Crystal, Symmetry, Method, Result, observed
tetragonal Ba₂Pt₃AgSb₄, P-4m2, r²SCAN+rVV10, σ_abs/V for a small spherical nanoparticle in water at λ = 400–700 nm 21 μm²/μm³; σ_abs/V for a small spherical nanoparticle in water at λ = 700–1350 nm 8.3 μm²/μm³, -
monoclinic Na₃PdO₄, P2/c, r2SCAN meta-GGA, total magnetic moment per atom 0.12 Bohr magnetons per atom, -
CoAlPaO6, P312, HSE06 hybrid DFT, theoretical smallest direct gap 2.89 eV; theoretical SOC-corrected band gap 2.78 eV, -
tetragonal Ca₄In₃Sn, P4/mmm, r2SCAN meta-GGA, density of states at the Fermi level with spin-orbit coupling 0.43 per eV per atom, -
rhombohedral Na₅Sn₂, R-3m, r2SCAN meta-GGA, density of states at the Fermi level with spin-orbit coupling 0.26 per eV per atom, -
monoclinic RbCuFe(PO₄)₂, P2₁/c, r²SCAN+U, electron mass parallel to the b-axis 17 m_e, -
Cs4BrCl3, Cmmm, r²SCAN+rVV10, hole effective mass along the c axis 4.1 m_e; hole effective mass along the b axis 5.7 m_e; a-axis hole effective mass 5.9 m_e, -
triclinic MnAlW₂O₈, P-1, HSE06 hybrid DFT, magnitude of the largest Mn magnetic moment within atomic spheres 4.04 μB; magnitude of the largest W magnetic moment within atomic spheres 0.37 μB, -
rhombohedral PdAuS₂, R-3m, r2SCAN meta-GGA, average QTAIM charge of Pd 0.55 e; average QTAIM charge of Au 0.15 e; average QTAIM charge of S -0.35 e, -
trigonal Nb₃TeBr₃Cl₄, P3m1, r²SCAN+rVV10, energy separation ΔE to the next valence band 0.00 eV, -
monoclinic Y₆Si₂Te₃Se, C2/m, r²SCAN+rVV10, Y–Si nearest-neighbor distance 2.79 Å; Y–Se nearest-neighbor distance 2.93 Å; Y–Te nearest-neighbor distance 3.08 Å, -
cubic MnPdAuAl, F-43m, r2SCAN meta-GGA, imaginary dielectric function ε_2 (interband only) at 0.5 eV 40; imaginary dielectric function ε_2 (interband only) at 0.75 eV 21; imaginary dielectric function ε_2 (interband only) at 1 eV 12; imaginary dielectric function ε_2 (interband only) at 1.25 eV 13; imaginary dielectric function ε_2 (interband only) at 1.5 eV 10; imaginary dielectric function ε_2 (interband only) at 2 eV 3.8, -
alluaudite-type NaCu₄(AsO₄)₃, -, r2SCAN meta-GGA, electron effective mass m* along a direction tilted 9° from the reciprocal axis a* 4.7 m_e, -
rhombohedral Ba₈PdAu₄, R-3m, r2SCAN meta-GGA, Ba 5d partial density of states at the Fermi level per eV per Ba atom 0.71; Pd 4d partial density of states at the Fermi level per eV per Pd atom 0.042; Au 5d partial density of states at the Fermi level per eV per Au atom 0.017, -
tetragonal CaMnRuAs₂, I-4m2, r2SCAN meta-GGA, ρλ product along the least favorable axis 31.4 ×10⁻¹⁶ Ω m², -
orthorhombic CeYTe₃, Cmcm, r²SCAN+rVV10, Ce spin moment magnitude (with SOC) 1.02 μB, -
trigonal K₃InV₂O₈, P-3m1, r²SCAN shifted to the HSE06 gap, direct absorption onset at α = 1 μm⁻¹ 5.26 eV; theoretical onset energy in excess of the band gap E_g 0.18 eV; direct absorption onset at α = 10 μm⁻¹ 5.35 eV; direct absorption coefficient at 589 nm 0.00 per μm; theoretical maximum power conversion efficiency of a 0.5 μm thick solar cell from direct absorption 0.0 %, -
Hg2CrPaO6, R-3, r²SCAN+U, Cr–O nearest-neighbor distance 2.00 Å; Pa–O nearest-neighbor distance 2.19 Å; Hg–O nearest-neighbor distance 2.22 Å, -
CrSnSbO6, P42nm, r²SCAN+U shifted to the HSE06 gap, index of refraction at 589 nm for light polarized perpendicular to the c-axis 2.00; refractive index along the c axis at 589 nm 2.12, -
rhombohedral Rb₂K₂ZnAs₂, R-3m, HSE06 hybrid DFT, theoretical smallest direct gap 1.51 eV; theoretical SOC-corrected band gap 1.37 eV, -
Ti2O3, C2/m, HSE06 hybrid DFT, theoretical band gap 1.86 eV, "Ti2O3 (corundum, R-3c): band gap 0.1 eV (approximate, low-temperature insulating phase)"
rhombohedral La₈P₃NSe₄, R-3m, r²SCAN+rVV10, σ_abs/V for a small spherical nanoparticle in water at λ = 400–700 nm 7.7 μm²/μm³; σ_abs/V for a small spherical nanoparticle in water at λ = 700–1350 nm 23 μm²/μm³, -
Cs4KH3F2, Immm, r²SCAN + spin-orbit coupling, VB spin splitting 0.00 meV; spin-splitting coefficient α_VB 0.00 eV Å; spin-splitting energy ΔE (CB) 0.00 meV; conduction-band spin-splitting coefficient α 0.00 eV Å, -
orthorhombic Mg₃RhBi, Pmma, r2SCAN meta-GGA, imaginary dielectric function ε_2 (interband only) at 0.5 eV 41; imaginary dielectric function ε_2 (interband only) at 0.75 eV 25; imaginary dielectric function ε_2 (interband only) at 1 eV 16; imaginary dielectric function ε_2 (interband only) at 1.25 eV 19; imaginary dielectric function ε_2 (interband only) at 1.5 eV 19; imaginary dielectric function ε_2 (interband only) at 2 eV 16, -
Zr5Mn4Al, Pmmm, r2SCAN meta-GGA, number of 4d electrons per zirconium atom in filled states 3.3; occupied Zr 4d band center relative to the Fermi level -1.53 eV; number of 3d electrons per manganese atom in filled states 5.6; occupied Mn 3d band center relative to the Fermi level -2.44 eV; number of 3p electrons per aluminum atom in filled states 2.4; occupied Al 3p band center relative to the Fermi level -2.47 eV, -
orthorhombic Mg₁₄MnCrO₁₆, Pmmm, r²SCAN+U, modulus of rigidity (G) 118 GPa; modulus of elasticity 286 GPa; Poisson's ratio ν 0.21; crystal density 3.83 g/cm³; modulus of hydrostatic compression 165 GPa; universal anisotropy index (5G_V/G_R + K_V/K_R − 6) 0.28, -
monoclinic LiCrGeS₃, P2₁/m, r²SCAN+rVV10, E above hull 17 meV per atom; cohesive energy per atom 4.07 eV/atom; crystal density 3.54 g/cm³, -
hexagonal Mg₂Cu₃In₃, P6₃/mcm, r2SCAN meta-GGA, average QTAIM charge of Mg 1.56 e; average QTAIM charge of Cu -1.01 e; average QTAIM charge of In -0.03 e, -
monoclinic CaZn₂Sn₂, P2₁/m, r2SCAN meta-GGA, reflectance at 450 nm 62 %; reflectance at 550 nm 57 %; reflectance at 633 nm 53 %; reflectance at 650 nm 54 %, -
monoclinic CsAlS₃, Cc, r²SCAN+rVV10, number of 5p electrons per cesium atom in filled states 6.0; VBM-referenced center of mass of the occupied Cs 5p partial DOS -7.81 eV; number of 3p electrons per aluminum atom in filled states 1.6; number of 3p electrons per sulfur atom in filled states 4.7; VBM-referenced center of mass of the occupied S 3p partial DOS -2.50 eV, -
triclinic HgPSe₂S, P-1, r²SCAN+rVV10, average QTAIM charge of Hg 0.47 e; average QTAIM charge of P 0.89 e; average QTAIM charge of Se -0.26 e; average QTAIM charge of S -0.83 e, -
trigonal LaCrIrO₆, P-31c, r²SCAN+U, average electron effective mass 5.40 m_e, -